Simulation summary

## LiAcSbH [P3m1], neutral Li interstitial, supercell size: 32 atoms
r²SCAN results
greatest distance moved by any host atom: 0.807 Å

## rubidium thallium fluoride (RbTl2F7) [Cmmm], (100) surface, slab thickness = 13.8 Å
PBEsol results
ionization potential (IP): 8.63 eV

## TiHf4NbC6 [P3m1], neutral C interstitial, 48-atom cell
PBEsol results
D(E) averaged from about 0.4 eV below to about 0.4 eV above EF: 0.218 states/eV per atom

## rock-salt niobium carbide
SOGGA results
D(E) averaged from about 0.4 eV below to about 0.4 eV above EF: 0.381 states/eV per atom

## Ra2GeO4 [I4/mmm]
HSE06 results
computed band gap: 3.77 eV

## YbHg intermetallic [Pm-3m], Ti substitutional on Yb, on 1 of 16 sublattice sites
PBEsol results
remark: doubtful
total spin magnetic moment of the cell: 1.266 Bohr magnetons
largest local spin magnetic moment μ_spin: 1.033 Bohr magnetons

## SnGeS2Se2 [P2_1/m], 2D sheet, thickness 1 layer
HSE06 results
computed Eg (direct): 1.202 eV
directional harmonic mean hole mass ⟨1/mh*⟩⁻¹: 0.557 mₑ

## InAl4As4Sb [R3m], (11-20) surface, 6.2 Å film
SG4 results
ionization potential (IP): 5.03 eV

## wolframite-type nickel tungstate, Ti substitutional on W, on 1 of 4 sublattice sites
HSE06 results
remark: not the ground state
computed HOMO-LUMO energy gap ΔEHL: 1.460 eV
total spin magnetic moment of the cell: 6 Bohr magnetons
largest local spin magnetic moment μ_spin: 1.736 Bohr magnetons

## magnesium zirconium titanium oxide (MgZrTiO5) [Cmc2_1], Sc substitutional on Ti, on 1 of 6 sublattice sites
evGW@r2SCAN results
computed largest eigenvalue gap in the neighborhood of the Fermi level: 3.694 eV
computed HOMO-LUMO energy gap ΔEHL: 2.896 eV

## Cd5Se2Te3 [Imm2], neutral missing Te atom (site 2 of 2), 30-atom supercell, referenced to the pure elements
PBEsol results
defect formation energy: 2.45 eV

## VMo6 [R-3m], (0001) surface, 6.3 Å film
SCAN+rVV10 results
vacuum work function: 4.02 eV